r2SCAN-D4//ωB97X-D3(BJ) run on gas-phase dissociative ionization e⁻ + SiF2(OEt) → SiF(OEt)⁺ + F + 2 e⁻ (remark: not checked against measurements) finished: reaction threshold energy from thermochemistry at 0 K = 13.79 eV
r2SCAN run on amorphous oxide with a metal composition of In:Ga:Zn = 10:1:1, O atom (bonded to 4 In; 3.00 Å from the defect) at an O vacancy holding one H (charge +1; as H on metal; the missing O was bonded to 4 In; nearest metals In at 2.1 Å, In at 2.2 Å, In at 2.3 Å, In at 2.6 Å and In at 3.5 Å) (remark: not checked against measurements; a learned potential made the glass; without the cell's charged background, about 0.2 eV higher per unit of positive charge; with the core hole its sign may differ) finished: initial-state ΔBE(O 1s) vs. the O mean in the defect-free film = 0.14 eV, O 1s binding energy shift without final-state effects, relative to the same atom in the absence of the defect = 0.01 eV
PBEsol on rescaled r2SCAN geometries run on ZrN in Fm-3m, free-standing 0.23 nm thick (100) film, 1 atomic layer, 300 K, current along [011] (remark: not checked against measurements; a slightly lower magnetic state may exist) finished: width-normalised ballistic conductance for a chemical potential shift of -0.2 eV = 3.53 G₀/nm, width-normalised ballistic conductance for a chemical potential shift of -0.1 eV = 4.11 G₀/nm, width-normalised ballistic conductance for a chemical potential shift of +0.1 eV = 5.02 G₀/nm, width-normalised ballistic conductance for a chemical potential shift of +0.2 eV = 5.43 G₀/nm
transition-state theory on optB88-vdW//r2SCAN+rVV10 run on bare Cu(111) surface, tetraisopropoxohafnium adsorbed on a full inhibitor layer of acetylacetone (enol) (bound by Hacac → C5H7O2* + ½ H2; 2.7 per nm²), in-plane cell area 1.48 nm² (remark: not checked against measurements; the inhibitors move aside, over an unknown barrier; with estimated vibrations) finished: E_a(molecular desorption, 250 °C) in the Arrhenius rate law = 1.27 eV, log10 k_des (k_des in s⁻¹) for desorption of the intact molecule at 150 °C = 5.9, log10 k_des (k_des in s⁻¹) for desorption of the intact molecule at 250 °C = 8.8, log10 k_des (k_des in s⁻¹) for desorption of the intact molecule at 350 °C = 10.7
r2SCAN run on C15 NaPt2 in Fd-3m, r2SCAN-optimized geometry finished: Sharvin conductance per unit area through the (001) plane = 0.576 ×10¹⁵ S/m², Sharvin conductance per unit area through the (110) plane = 0.573 ×10¹⁵ S/m², Sharvin conductance per unit area through the (111) plane = 0.527 ×10¹⁵ S/m²
ωB97M-V//ωB97X-D3(BJ) run on gas-phase dissociative electron attachment e⁻ + WCp(NO) → WCp + NO⁻ (remark: not checked against measurements; a ground state's spin is unsure; spin-contaminated; a structure keeps a stray imaginary mode) finished: reaction threshold energy from thermochemistry at 0 K = 3.54 eV
r2SCAN+rVV10 run on one H atom on free-standing pristine graphene (remark: barely checked against measurements) finished: E_ads at the preferred site (vs. isolated atom, > 0 if bound) = 0.85 eV, energy relative to ½ H2 (at its deepest site) = 1.48 eV
PBE0-D3(BJ) run on gas-phase reaction B(CH2tBu)Cl2 → BCl2 + CH2tBu finished: B-C bond length to the leaving ligand in the reactant = 1.558 Å, cumulative Wiberg-Mayer bond order of the leaving ligand to the remaining fragment = 1.02, compliance-based force constant of the bond that breaks = 376 N/m, Q_Bader(L), L = leaving ligand, reactant geometry = -0.60 e, vertical electronic dissociation energy (unrelaxed fragments) = 478 kJ/mol